Simulation summary

| Compound | Space group | Theory | Remark | Result |
|---|---|---|---|---|
| monoclinic Rb$_{4}$Cu$_{3}$AuO$_{8}$ | Cm | r²SCAN | doubtful | harmonic average of the effective mass of holes over crystal directions 2.494 m_e |
| cubic Pd$_{5}$O$_{8}$ | F$\bar{4}$3m | r²SCAN | - | harmonic average of the effective mass of holes over crystal directions 2.868 m_e; Hill-averaged shear modulus G$_{H}$ 29.82 GPa; polycrystalline Young's modulus (Hill) 83.16 GPa; elastic constant C$_{11}$ 154.1 GPa; elastic constant C$_{12}$ 119.9 GPa; elastic constant C$_{44}$ 43.25 GPa |
| IrI3 | C2/m | HSE | - | harmonic average of the effective mass of holes over crystal directions 1.554 m_e |
| monoclinic MoW$_{3}$O$_{12}$ | Cm | vdW-DF-C09 | doubtful | harmonic average of the effective mass of holes over crystal directions 1.690 m_e |